First-principles data

A substitutional Hg impurity at the In site (Hg_In) in alpha′-Ag3In (1 in 8) was studied in PET-OMat-S (machine-learned potential), where its ΔE_sub equals 0.22 eV. A substitutional In impurity at the Ga site (In_Ga) (12-fold site) in monoclinic Y7Ga3N2 (space group P2/m) (1 in 6) was studied in HSE06 hybrid DFT, where its ΔE_sub equals -0.15 eV. A substitutional Lu impurity at the Bi site (Lu_Bi) in tetragonal Bi2O2Te (space group I4/mmm) (1 in 10) was studied in GGA-PBEsol, where its ΔE_sub equals -4.81 eV. Within GGA-PBEsol, a substitutional Pb impurity at the Ge site (Pb_Ge) (site 2 of 3) in orthorhombic Ca2Pt3NiGe4 (space group C222) (1 in 12) is found to have a ΔE_sub of 1.27 eV. Sn substituting for Mg in MgCN2 (space group R-3m) (1 in 8) was studied in r²SCAN+SOC (remark: doubtful: it includes the strain energy of another functional's geometry), where its ΔE_sub equals 4.94 eV. A substitutional Bi impurity at the Sb site (Bi_Sb) in monoclinic Ba2LaSbO6 (space group C2/m) (1 in 4) was studied in PET-OMat-S (machine-learned potential), where its ΔE_sub equals 2.49 eV. Ge substituting for Al in LaCo4Al (space group P-6m2) (1 in 6) was studied in r²SCAN+rVV10, where its ΔE_sub equals -0.25 eV. A substitutional Br impurity at the Te site (Br_Te) (next to 2 Cd and 2 Zn) in orthorhombic ordered Cd0.6Zn0.4Se0.2Te0.8 (space group F222) (1 in 12) was studied in r²SCAN+SOC (remark: doubtful: it includes the strain energy of another functional's geometry), where its ΔE_sub equals 0.77 eV.